DFT results

With r²SCAN+rVV10, we obtain for CHF₃ adsorbate on Si–CH₃-functionalized α-cristobalite SiO₂(101) (Si–CH₃: 4.9 nm⁻²) (not dissociated, surface concentration 0.61E14 cm-2) a shortest nonbonded distance from adsorbate H to surface O of 2.40 Å, a largest change in C-F bond length on adsorption of 0.004 Å and a largest change in C-H bond length on adsorption of -0.002 Å.